Ir$_7$Zr$_3$Si$_4$ (space group C2/m, no. 12) by r2SCAN → 4d orbital population per Zr atom (occupied states) 3.0, occupied Zr 4d band center relative to the Fermi level -3.08 eV, 5d orbital population per Ir atom (occupied states) 8.0, occupied Ir 5d band center relative to the Fermi level -3.62 eV, 3p orbital population per Si atom (occupied states) 2.9, occupied Si 3p band center relative to the Fermi level -4.78 eV
FrAlH2 (space group Cmcm, orthorhombic) by r2SCAN → 3p orbital population per Al atom (occupied states) 2.3, occupied Al 3p band centre relative to the VBM -2.46 eV, 1s orbital population per H atom (occupied states) 1.3, occupied H 1s band centre relative to the VBM -4.31 eV
UGe$_2$ (space group Cmmm, no. 65) by r2SCAN → 4p orbital population per Ge atom (occupied states) 2.4, occupied Ge 4p band center relative to the Fermi level -2.50 eV
C$_{16}$H$_{13}$N$_3$ (space group P$\bar{1}$, no. 2) by r2SCAN+rVV10 → 2p orbital population per C atom (occupied states) 2.8, occupied C 2p band centre relative to the VBM -5.06 eV, 1s orbital population per H atom (occupied states) 0.7, occupied H 1s band centre relative to the VBM -5.48 eV, 2p orbital population per N atom (occupied states) 3.5, occupied N 2p band centre relative to the VBM -4.32 eV
Pt$_2$NiRb$_2$Se$_4$ (space group Fmmm, no. 69) by r2SCAN+rVV10 → 4p orbital population per Rb atom (occupied states) 6.0, occupied Rb 4p band centre relative to the VBM -11.77 eV, 3d orbital population per Ni atom (occupied states) 8.8, occupied Ni 3d band centre relative to the VBM -1.44 eV, 5d orbital population per Pt atom (occupied states) 8.8, occupied Pt 5d band centre relative to the VBM -3.02 eV
hcp Hf (space group P6$_3$/mmc, no. 194) by r2SCAN → 5d orbital population per Hf atom (occupied states) 3.0, occupied Hf 5d band center relative to the Fermi level -1.80 eV
Co$_3$Mn$_2$Ge (space group Cmmm, no. 65) by r2SCAN → 4p orbital population per Ge atom (occupied states) 3.2, occupied Ge 4p band center relative to the Fermi level -4.49 eV
DyAg(C2O4)(SO4)·H2O (space group C2/m, No. 12) by r2SCAN+rVV10 → 4d orbital population per Ag atom (occupied states) 9.9, occupied Ag 4d band centre relative to the VBM -1.28 eV, 5d orbital population per Dy atom (occupied states) 1.2, occupied Dy 5d band centre relative to the VBM -5.00 eV, 1s orbital population per H atom (occupied states) 0.3, occupied H 1s band centre relative to the VBM -7.84 eV